Crystal  Space group  Case  Theory  Remark  Result
(1 1 1)-oriented K2PtCl6-type Cl6HfRb2 surface  -  17.5 Å film  LDA  doubtful: it includes the strain energy of another functional's geometry  surface energy γ 0.09 J/m2
beta-BiI  C2/m  neutral I vacancy (site 2 of 2), 24-atom cell, Bi-rich  rev-vdW-DF2  -  defect formation energy 1.10 eV
Ti4NbGa3 intermetallic  I4/mmm  (1 0 0) surface plane, 8.7 Å film  HSE06  -  density of electronic states g(E) within roughly 0.2 eV on either side of the Fermi level 0.523 states/eV per atom
NiIn2Te4 (nickel indium telluride)  I-4  neutral In vacancy defect (site 2 of 2), 35-atom cell, from the pure elements  PBEsol  -  defect formation energy 1.52 eV
CoNi5 intermetallic  Cmmm  Pd replacing Ni (site 2 of 3), 1 in 30  HSE06  doubtful: it includes the strain energy of another functional's geometry  substitution energy -0.11 eV
Hf10VSnSb4  C2  Ta substituting for Hf (6-fold site), 1 in 20  r2SCAN+SOC  -  density of electronic states g(E) within roughly 0.4 eV on either side of the Fermi level 0.715 states/eV per atom
Y3Au4Si4 (yttrium gold silicide)  Immm  -  r2SCAN+SOC  -  E_f -0.84 eV per atom
Ru  R-3m  neutral H interstitial, 36-atom cell, from the pure elements  PET-OMAD-S (machine-learned potential)  -  defect formation energy 0.16 eV
rock-salt SSc  Fm-3m  Ta replacing Sc, 1 in 16  PBEsol  -  substitution energy 3.36 eV
LaInAl  P-6m2  neutral Al-on-In antisite, 36-atom cell  r2SCAN-L  -  density of electronic states g(E) within roughly 0.4 eV on either side of the Fermi level 0.548 states/eV per atom
BiGaO3 (bismuth gallium oxide)  Cm  neutral Bi vacancy defect, 30-atom cell  HSE06  -  computed largest E_g near the Fermi energy 2.461 eV; computed E_gap (HOMO-LUMO) 1.106 eV; total magnetic moment per cell 1 Bohr magnetons; max. atomic spin moment m_s 0.250 Bohr magnetons
Al4AsGaP4  Imm2  -  PET-OMat-S (machine-learned potential)  -  volume per atom 21.4 Å³ per atom
Ba2PtPd intermetallic  -  (100) thin film, about 11 Å thick (on the ordered crystal's own axes), with Au for the outermost Pd  r²SCAN  -  density of electronic states g(E) within roughly 0.2 eV on either side of the Fermi level 0.403 states/eV per atom
TiPt7  I4/mmm  (100) surface, 3.9 Å film  HSE06  -  WF 5.37 eV
Ta5W6Mo intermetallic  Immm  (0 0 1) surface plane, 20.3 Å film  HSEsol  -  WF 4.97 eV
Zr2B (zirconium boride)  R3m  (11-20) surface plane, 7.9 Å film  r²SCAN  -  average nearest-neighbor distance 2.388 Å; height difference between the highest and lowest nuclei in the film 6.549 Å; minimum distance between any two atoms 1.794 Å
(1 0 0)-oriented AsCuHfSi surface  P4/nmm  7.2 Å film  r²SCAN  -  average nearest-neighbor distance 2.478 Å; height difference between the highest and lowest nuclei in the film 6.016 Å; minimum distance between any two atoms 2.383 Å
Ca3ScCoO6 (calcium scandium cobalt oxide)  R-3c  Mg replacing Co, 1 in 4  BLYP  -  computed E_gap (HOMO-LUMO) 0.000 eV
(0 1 0)-oriented GeTe2Y3 surface  C2/m  6.3 Å film  r²SCAN  -  density of electronic states g(E) within roughly 0.2 eV on either side of the Fermi level 0.460 states/eV per atom
BCuS2  I-42d  Re replacing Cu, 1 in 8  LDA  doubtful: it includes the strain energy of another functional's geometry  substitution energy 3.98 eV
Fe5Co2Pt2Ni intermetallic  P4mm  (1 1 0) surface plane, 3.8 Å film  r2SCAN+rVV10  -  WF 4.86 eV
Ti4RhAg intermetallic  P4/mmm  (1 1 0) surface plane, 4.2 Å film  HISS  doubtful: it includes the strain energy of another functional's geometry  surface energy γ 2.22 J/m2
Al2Ga5N5P2  P1  neutral Al vacancy defect (4-fold site), 28-atom cell  r²SCAN  doubtful: the result may have an error that comes from the set-up or the analysis  average outward displacement of the defect's nearest neighbors 0.231 Å
Cs2Rb3CuSb2 (cesium rubidium copper antimonide)  R3m  -  SevenNet-0 (machine-learned potential)  -  compression modulus 17 GPa
AlInPSb  P1  neutral Sb vacancy defect (site 2 of 4), 32-atom cell  r2SCAN+D4  -  computed E_gap (HOMO-LUMO) 0.000 eV
KNiRhCl6 (potassium nickel rhodium chloride)  P312  neutral interstitial Rh, 27-atom cell  TM  doubtful  total magnetic moment per cell 5 Bohr magnetons; max. atomic spin moment m_s 1.527 Bohr magnetons
IrZn8 intermetallic  I4/mmm  (1 0 0) surface plane, 16.3 Å film  HSE06  -  density of electronic states g(E) within roughly 0.2 eV on either side of the Fermi level 0.272 states/eV per atom
Ca6Cu6AsP3Sb2  P-6  -  HSE06  -  computed band gap 0.27 eV
Ca2AuZn2As3 (calcium gold zinc arsenide)  P63/mmc  Sb replacing As (3-fold site), 1 in 18  PBEsol+D3(BJ)  doubtful: it includes the strain energy of another functional's geometry  substitution energy 0.80 eV
FeCo2PtN (iron cobalt platinum nitride)  P4/mmm  neutral Fe-on-Pt antisite defect, 30-atom cell  optPBE-vdW  -  density of electronic states g(E) within roughly 0.4 eV on either side of the Fermi level 0.946 states/eV per atom; spin polarization near the Fermi level -53.89 %; total magnetic moment per cell 38.11 Bohr magnetons; max. atomic spin moment m_s 2.956 Bohr magnetons
SrAuAl6 intermetallic  P4/mmm  -  LDA  -  density of electronic states g(E) within roughly 0.4 eV on either side of the Fermi level 0.234 states/eV per atom
Ti3Ta2Ru4Co intermetallic  P4mm  (1 1 0) surface plane, 6.4 Å film  LDA  -  WF 4.40 eV